tungsten hemiboride (Cmcm) / r2SCAN meta-GGA / calculated density 17.12 g cm⁻³ / decomposition energy ΔEd (compound minus competing phases) 26 meV per atom / cohesive energy 7.61 eV atom⁻¹ / N(EF) 0.36 per eV per atom [experiment: W2B (I4/mcm): density 17.09 g/cm³]
CaLa2S4 (I-42d) / r2SCAN+rVV10 / calculated density 4.55 g cm⁻³ / cohesive energy 5.80 eV atom⁻¹ [experiment: CaLa2S4 (phase not stated): density 4.53 g/cm³ (cubic)]
BaSrTi2N4 (P4mm) / r2SCAN meta-GGA / calculated density 5.12 g cm⁻³ / decomposition energy ΔEd (compound minus competing phases) 14 meV per atom / cohesive energy 5.60 eV atom⁻¹
LaPtCd (P-62m) / r2SCAN meta-GGA / calculated density 10.39 g cm⁻³ / decomposition energy ΔEd (compound minus competing phases) -13 meV per atom / cohesive energy 4.51 eV atom⁻¹ / N(EF) 0.75 per eV per atom